Simulation summary

Sr3In2P4 [Pnnm, orthorhombic]; an optimally tuned hybrid with spin-orbit coupling; computed bandgap 1.4 eV
Ca3TeO6 [R-3, rhombohedral]; HSE06; computed bandgap 5.1 eV
Mg2Sn2AsP3 [C2, monoclinic]; DD-RSH-CAM with spin-orbit coupling; computed bandgap 2.0 eV
B19 Mg0.5Cd0.5; r2SCAN; computed bandgap 0.0 eV
Zn7TiTa8O28 [P1, triclinic]; HSE06; computed bandgap 0.2 eV
Si2(CN2)N2 [C2], no spin; r2SCAN+rVV10; computed bandgap 5.2 eV
Rb2Sr(SeO3)2 [R-3m, rhombohedral]; r2SCAN+rVV10; computed bandgap 4.2 eV
La7Ta3W4O30 [P-1, triclinic]; HSE06; computed bandgap 4.9 eV
Lu4Hf3O12 [P-1, triclinic]; r2SCAN; computed bandgap 4.9 eV
Sr3TeO6 [P2_1/c, monoclinic]; HSE06; computed bandgap 5.2 eV
CsCl-type LaTl [Pm-3m]; r2SCAN; computed bandgap 0.0 eV
LiCu2PS4 [I-42m]; HSE06; computed bandgap 2.9 eV
beta-Mg2Si; HSE06; computed bandgap 0.6 eV [experimental value: band gap 0.77 eV (antifluorite, 0 K)]
LiAg7Al8S16 [I-4]; r2SCAN; computed bandgap 2.6 eV
Gd12Ta3PO28 [C2/m, monoclinic]; HSE06; computed bandgap 4.7 eV
Cu2ZnSiSeS3 [P1, triclinic]; HSE06; computed bandgap 2.7 eV
Ca8Pt7TiF48 [R-3]; r2SCAN0; computed bandgap 6.3 eV
KLaSiSe4 [P2_1, monoclinic]; HSE06; computed bandgap 3.0 eV
BaZnOTe [Cmcm, orthorhombic]; HSE06; computed bandgap 2.5 eV
chalcopyrite MgSnP2; an optimally tuned hybrid with spin-orbit coupling; computed bandgap 2.2 eV
Ba8PbZn15O24 [Fmm2, orthorhombic]; evGW0; computed bandgap 3.0 eV
K2PdF4 [C2/m, monoclinic]; r2SCAN+rVV10; computed bandgap 2.5 eV
RhAsS [P2_13, cubic]; HSE06; computed bandgap 1.9 eV [experimental value: RhAsS (phase not stated): band gap 1.2 eV]
FeCo2Sn4 [C2/m, monoclinic]; r2SCANh; computed bandgap 0.0 eV